At the r²SCAN level, Pb2HfTiO6 (P4mm) (remark: doubtful: it includes the strain energy of another functional's geometry) shows a ΔE (vs. Imm2 phase) of -9.54 meV/atom.

At the GFN1-xTB (tight binding) level, 3C-SiC shows a ΔE (vs. Imm2 phase) of -475.4 meV/atom.